Calculated properties

1. Pt₄Ta₄Si₃Ge (Cm, monoclinic): r²SCAN volumetric mass density 14.73 g/cc, average nearest-neighbor distance 2.506 Å, cell parameter a 8.373 Å, unit cell dimension b 7.011 Å, c lattice constant 6.996 Å, β angle of the conventional unit cell 114.2 degrees
2. GaPt₂Mg (Fmmm, orthorhombic): r²SCAN volume 14.9 A^3/atom
3. InAu₅Mn (P4/mmm, tetragonal): HSE electronic DOS in a window of about ±0.4 eV centered on the Fermi energy 0.306 states/eV per atom, degree of spin polarisation around EF -7.54 %, largest local spin magnetic moment μ_spin 4.600 μ_B
4. Co2Pd (P-62m), neutral Pd vacancy, 36-atom cell: GGA-PBEsol electronic DOS in a window of about ±0.4 eV centered on the Fermi energy 0.999 states/eV per atom, degree of spin polarisation around EF -70.62 %, largest local spin magnetic moment μ_spin 1.873 μ_B